Q: What does HSE06 hybrid DFT give for a C vacancy with added 3 H near the interface of SiO2 on the polar faces of 4H-SiC (3.8 Å into the 4H-SiC from interface 1, the Si face, (0001), of 4H-SiC against SiO2) (remark: one site in one model; not checked against measurements)?
A: The binding energy (positive if bound) relative to 3 free H atoms (Fermi level at the CBM of 4H-SiC) is 6.76 eV.

Q: What does HISS give for a Si vacancy with added 3 H near the interface of Si<sub>3</sub>N<sub>4</sub> on Si(001) (1.2 Å into the Si from interface 1) (remark: one site in one model; the defect moves or rebonds away from this site; includes a wider rearrangement of the stack; a nearby site is lower; a lower state of another sort isn't counted; its depth differs with its charge; not checked against measurements)?
A: The total energy gain from adding 3 free H atoms, charge state +1 throughout is 10.08 eV.